{"compound": "tetragonal (P42/nmc) Hf0.5Zr0.5O2 with Sc on 6.25% of the cation sites and W on 3.12% of the cation sites", "system": "stress-free, one quasi-random Zr15Hf14Sc2WO64 cell", "method": "r2SCAN+rVV10", "ECN of W": 4.2, "mean bond distance of W to its bonded neighbours [Å]": 1.838, "ECN of O": 3.2, "mean bond distance of O to its bonded neighbours [Å]": 2.127}
{"compound": "antipolar orthorhombic (Pbca) Hf0.5Zr0.5O2 with Ca on 6.25% of the cation sites and W on 6.25% of the cation sites", "system": "stress-free, one quasi-random Hf14Zr14Ca2W2O64 cell", "method": "r2SCAN+rVV10", "ECN of W": 6.6, "mean bond distance of W to its bonded neighbours [Å]": 1.982, "ECN of O": 3.3, "mean bond distance of O to its bonded neighbours [Å]": 2.124}